antiferrodistortive TiSrO3, cobalt on the titanium site, charge +1, spin 1, about C1 symmetry, nucleus: Sr with 12 O at 2.66 to 2.87 Å, 3.33 Å from the atom with the most spin, mean of 3 alike; PBEsol on HSE06 geometries (remark: a lower, rearranged state exists; some of the distortion may be the host's own); quadrupole coupling eQVzz/h of ⁸⁷Sr 6.23 MHz; net spin on the atom (in its Voronoi cell) 0.003 electrons
monoclinic HfO2 in P21/c, Si on Hf's site next to Sr on Hf's site, charge -1, spin 1/2, about C1 symmetry, nucleus: Sr with 7 O at 2.27 to 2.61 Å, part of the defect, 4.41 Å from the atom with the most spin; r2SCAN on HSE06 geometries (remark: this charge is never the stable one; the sign means little, as η is near 1); quadrupole coupling eQVzz/h of ⁸⁷Sr -98.9 MHz